{"compound": "(3 1 1)-oriented rock-salt PbTe surface", "space_group": "Fm-3m", "method": "r2SCAN+rVV10", "surface formation energy [J/m²]": 0.45}
{"compound": "(1 1 -2)-oriented Lu2ZrO5 surface", "space_group": "C2/c", "method": "r2SCAN meta-GGA", "surface formation energy [J/m²]": 1.23}
{"compound": "Dy2Co2In", "space_group": "Cmmm", "method": "r2SCAN meta-GGA", "volume [Å³ per atom]": 20.8}
{"compound": "Y2Zn16In", "space_group": "R3m", "method": "r2SCAN meta-GGA", "volume [Å³ per atom]": 15.9}
{"compound": "Cs3Ag2F6", "space_group": "C2/c", "method": "HSE06+D3", "remark": "the magnetic order is undecided", "net magnetic moment μ [μB per atom]": 0.09}
{"compound": "FeGe15Te8Se8", "space_group": "P1", "method": "r2SCAN meta-GGA", "compression modulus [GPa]": 29}
{"compound": "Cu2InAlTe4", "space_group": "I-4", "system": "(100) surface", "method": "the study of adsorption in HSE06 (starting from r2SCAN's structures)", "ΔE_ads(CO) at the HSE06 level [eV]": -0.45}
{"compound": "(1 0 2)-oriented ordered Ga0.25Al0.75Sb surface", "space_group": "I-42m", "method": "r2SCAN meta-GGA", "remark": "on (102), next to Al and Sb", "dissociative adsorption barrier of gas-phase H2 (r2SCAN) [eV]": 0.918, "final-state energy for H2 dissociation onto adjacent sites (r2SCAN) [eV]": 0.28, "r2SCAN saddle-point energy for H2 dissociation [eV]": 0.92}
{"compound": "Zr6NiBi2", "space_group": "P-62m", "method": "r2SCAN meta-GGA", "modulus of rigidity (G) [GPa]": 60, "modulus of elasticity [GPa]": 154}
{"compound": "BiMgO3", "space_group": "R3", "method": "r2SCAN meta-GGA", "volume [Å³ per atom]": 12.6}
{"compound": "catangasite (Ca3Ga3TaSi2O14)", "method": "HSE06 hybrid DFT", "theoretical band gap [eV]": 5.92}
{"compound": "Tl2Pb2Te3", "space_group": "C2/c", "method": "r2SCAN+rVV10", "theoretical band gap [eV]": 0.95}
{"compound": "Ag2MgSiTe4", "space_group": "I-4", "method": "r2SCAN+rVV10", "compression modulus [GPa]": 46}
{"compound": "scheelite ThGeO4", "method": "derived from HSE06, and from the study of self-trapping (r2SCAN, with the carrier's self-interaction removed)", "theoretical energy gap minus the level depth of the self-trapped hole polaron [eV]": 4.17}
{"compound": "NaIn(SeO4)2", "space_group": "C2/m", "method": "r2SCAN+rVV10", "heat of formation [eV per atom]": -1.22}
{"compound": "Mg3Te2Se", "space_group": "Cc", "system": "Cl interstitial (Cl(i))", "method": "r2SCAN+rVV10", "remark": "with the framework broken", "E_bind (single Cl interstitial) [eV]": 0.15}
{"compound": "BaAg5", "space_group": "P6/mmm", "method": "r2SCAN+rVV10", "mass density [g cm⁻³]": 8.46, "E_compound − E_competing phases [meV per atom]": -10, "cohesive energy per atom [eV per atom]": 3.16, "Fermi-level density of states [per eV per atom]": 0.57}
{"compound": "GaGeSe3", "space_group": "P-31m", "system": "neutral Se vacancy, Se-rich", "method": "r2SCAN+rVV10", "E_form [eV]": 0.99}
{"compound": "(0 0 1)-oriented Ti5Te surface", "space_group": "C2/m", "method": "GGA-PBEsol", "surface formation energy [J/m²]": 1.23}
{"compound": "(1 0 0)-oriented Ti4InN surface", "space_group": "Cmcm", "method": "r2SCAN meta-GGA", "work function [eV]": 3.89}
{"compound": "(1 1 0)-oriented L21 Co2FeGe surface", "method": "r2SCAN meta-GGA", "surface formation energy [J/m²]": 1.99}
{"compound": "Ca2Pd2Al", "space_group": "C2/c", "method": "r2SCAN meta-GGA", "compression modulus [GPa]": 67}
{"compound": "CsInI2", "space_group": "P21/c", "system": "neutral I vacancy (VI)", "method": "r2SCAN+rVV10", "total magnetic moment change ΔM upon vacancy formation [Bohr magnetons]": 1}
{"compound": "cubic ZrO", "method": "r2SCAN meta-GGA", "heat of formation [eV per atom]": -2.44}